Simulation summary

## uncoated GaN(10-10) substrate, ordered monolayer of the thiol C6H6S (R-SH → RS* + H*, R = phenyl, H* on a surface anion), surface density 4.06 molecules per nm², 2 in each cell
rev-vdW-DF2 results
remark: this kind of calculation missed its lab check
adlayer thickness from the outermost atom of the uncoated surface to that of the adsorbates, disregarding hydrogen: 5.6 Å

## pristine Mo(110), ordered monolayer of the phosphonic acid C11H26NO3P (R-PO(OH)2 → RPO3H* + ½ H2, R = 11-aminoundecyl), surface density 4.09 molecules per nm², 2 in each cell
rev-vdW-DF2 results
remark: this kind of calculation missed its lab check
adlayer thickness from the outermost atom of the uncoated surface to that of the adsorbates, disregarding hydrogen: 14.3 Å

## bare W(110), ordered monolayer of the carboxylic acid C13H23F3O2 (R-COOH → RCOO* + ½ H2, R = 12,12,12-trifluorododecyl), 4.04 molecules per nm², 2 per cell
rev-vdW-DF2 results
remark: this kind of calculation missed its lab check; a carboxylate has bent over, and binds through its carbon too
adlayer thickness from the outermost atom of the uncoated surface to that of the adsorbates, disregarding hydrogen: 15.0 Å

## hydroxylated rutile SnO2(110), with 4.7 terminal OH and 4.7 bridging OH per nm², ordered monolayer of the silanetriol C4H12O3Si (O-H* + R-Si(OH)3 → O-Si(OH)2R* + H2O, R = butyl), 3.11 molecules per nm², 2 per cell
rev-vdW-DF2 results
remark: this kind of calculation missed its lab check; sensitive to the slab's thickness; the silanes aren't cross-linked; includes a rearrangement of the surface
adlayer thickness from the outermost atom of the uncoated surface to that of the adsorbates, disregarding hydrogen: 4.8 Å

## Si(111), with one OH on each top Si atom, ordered monolayer of the aminosilane C12H29NSi (O-H* + R-SiMe2(NMe2) → O-SiMe2R* + HNMe2, R = octyl), surface density 3.13 molecules per nm², 2 in each cell
rev-vdW-DF2 results
remark: this kind of calculation missed its lab check; includes a rearrangement of the surface
adlayer thickness from the outermost atom of the uncoated surface to that of the adsorbates, disregarding hydrogen: 9.7 Å

## uncoated RuAl(110) substrate, ordered monolayer of the phosphonic acid C8H19O3P (R-PO(OH)2 → RPO3H* + ½ H2, R = octyl), surface density 3.99 molecules per nm², 1 in each cell
rev-vdW-DF2 results
remark: this kind of calculation missed its lab check; r2SCAN+rVV10's magnetism here may be an artefact
adlayer thickness from the outermost atom of the uncoated surface to that of the adsorbates, disregarding hydrogen: 10.1 Å

## bare tetragonal SrTiO3(001), SrO-ended, ordered monolayer of the amine C6H7N (R-NH2 → RNH2*, R = phenyl), surface density 4.95 molecules per nm², 3 in each cell
rev-vdW-DF2 results
remark: this kind of calculation missed its lab check; protons moved, so the layer isn't quite the equation's product
adlayer thickness from the outermost atom of the uncoated surface to that of the adsorbates, disregarding hydrogen: 5.9 Å

## bare Co(0001), ordered monolayer of the carboxylic acid C12H24O3 (R-COOH → RCOO* + ½ H2, R = 11-hydroxyundecyl), 5.44 molecules per nm², 2 per cell
rev-vdW-DF2 results
remark: this kind of calculation missed its lab check
adlayer thickness from the outermost atom of the uncoated surface to that of the adsorbates, disregarding hydrogen: 16.5 Å

## pristine Ni(111), ordered monolayer of the carboxylic acid C13H23F3O2 (R-COOH → RCOO* + ½ H2, R = 12,12,12-trifluorododecyl), surface density 3.85 molecules per nm², 1 in each cell
rev-vdW-DF2 results
remark: this kind of calculation missed its lab check
adlayer thickness from the outermost atom of the uncoated surface to that of the adsorbates, disregarding hydrogen: 14.2 Å

## pristine Al(111), ordered monolayer of the phosphonic acid C12H27O3P (R-PO(OH)2 → RPO3H* + ½ H2, R = dodecyl), surface density 4.84 molecules per nm², 1 in each cell
rev-vdW-DF2 results
remark: this kind of calculation missed its lab check
adlayer thickness from the outermost atom of the uncoated surface to that of the adsorbates, disregarding hydrogen: 15.7 Å

## pristine Ta(110), ordered monolayer of the sulfonic acid C10H5F17O3S (R-SO3H → RSO3* + ½ H2, R = 1H,1H,2H,2H-perfluorodecyl), surface density 2.61 molecules per nm², 1 in each cell
rev-vdW-DF2 results
remark: this kind of calculation missed its lab check
adlayer thickness from the outermost atom of the uncoated surface to that of the adsorbates, disregarding hydrogen: 12.9 Å

## pristine Ir(111), ordered monolayer of the alkyne C20H38 (R-C≡CH → RCC* + ½ H2, R = octadecyl), surface density 4.49 molecules per nm², 2 in each cell
rev-vdW-DF2 results
remark: this kind of calculation missed its lab check
adlayer thickness from the outermost atom of the uncoated surface to that of the adsorbates, disregarding hydrogen: 20.1 Å

## pristine Ag(111), ordered monolayer of the carboxylic acid C7H5F9O2 (R-COOH → RCOO* + ½ H2, R = 1H,1H,2H,2H-perfluorohexyl), surface density 2.78 molecules per nm², 1 in each cell
rev-vdW-DF2 results
remark: this kind of calculation missed its lab check
adlayer thickness from the outermost atom of the uncoated surface to that of the adsorbates, disregarding hydrogen: 8.8 Å

## uncoated TiN(100) substrate, ordered monolayer of the amine C10H6F17N (R-NH2 → RNH2*, R = 1H,1H,2H,2H-perfluorodecyl), surface density 3.74 molecules per nm², 2 in each cell
rev-vdW-DF2 results
remark: this kind of calculation missed its lab check
adlayer thickness from the outermost atom of the uncoated surface to that of the adsorbates, disregarding hydrogen: 15.1 Å

## bare hexagonal La2O3(0001), ordered monolayer of the thiol C18H38S (R-SH → RS* + H*, R = octadecyl, H* on a surface anion), surface density 4.99 molecules per nm², 2 in each cell
rev-vdW-DF2 results
remark: this kind of calculation missed its lab check; includes a rearrangement of the surface
adlayer thickness from the outermost atom of the uncoated surface to that of the adsorbates, disregarding hydrogen: 20.0 Å

## bare CoSi2(111), ending in a Si-Co-Si trilayer, ordered monolayer of the amine C8H19N (R-NH2 → RNH2*, R = octyl), surface density 4.1 molecules per nm², 2 in each cell
rev-vdW-DF2 results
remark: this kind of calculation missed its lab check; not every molecule is bonded to the surface
adlayer thickness from the outermost atom of the uncoated surface to that of the adsorbates, disregarding hydrogen: 9.9 Å